{"compound": "Sr₂Lu₂O₅", "space_group": "#164", "method": "r2SCAN", "V/N [Å³/atom]": 14.7}
{"compound": "RhZnAs", "space_group": "#62", "method": "a learned potential, on a structure that the potential relaxed and DFT didn't", "MLIP-relaxed volume (no DFT relaxation) [Å³/atom]": 15.35, "MLFF formation energy E_form of the MLFF-optimised structure without DFT re-optimisation [eV per atom]": -0.329, "machine-learned force field energy above the hull of competing phases (MLFF-optimised geometry, not optimised by DFT) [meV atom⁻¹]": 177}
{"compound": "Na₇LiCa₈As₈(110) slab", "space_group": "#216", "method": "r2SCAN", "E_vac − E_VBM [eV]": 3.65}
{"compound": "Bi₂Te₂O₇", "space_group": "#12", "method": "r2SCAN", "V/N [Å³/atom]": 16.8}
{"compound": "Sc₃Pt₄In(221) slab", "space_group": "#51", "method": "r2SCAN", "electron work function [eV]": 3.88}
{"compound": "BiSbS₃", "space_group": "#62", "method": "AMSET (on r2SCAN's bands)", "μe in the photovoltaic cell [cm2/V·s]": 47.5, "μp in the cell [cm2/V·s]": 6.6}
{"compound": "Cu₂NiO₃", "space_group": "#12", "method": "r2SCAN+U", "highest magnetic moment on any atom [μB]": 1.64, "Js [T]": 0.00, "energetic preference for ferromagnetism over the lowest-lying alternative ordering [meV per magnetic atom]": -106}
{"compound": "PtRh₂Se₅", "space_group": "#15", "method": "r2SCAN+rVV10", "V/N [Å³/atom]": 19.0}
{"compound": "SiSb₄", "space_group": "#166", "method": "r2SCAN+rVV10", "D_calc [g cm⁻³]": 6.50, "energy above the convex hull of competing phases [meV atom⁻¹]": 224, "atomisation energy per atom [eV per atom]": 2.98, "density of states at the Fermi level [per eV per atom]": 0.45}
{"compound": "Li5NbP3", "space_group": "Imm2", "system": "(010) surface", "method": "r2SCAN", "surface formation energy [J m-2]": 0.48}
{"compound": "V₂SiO₄", "space_group": "#227", "method": "r2SCAN+U", "formation enthalpy [eV per atom]": -2.61}
{"compound": "Zr₂SiO₆", "space_group": "#13", "method": "r2SCAN", "computed direct gap Eg^dir [eV]": 4.71}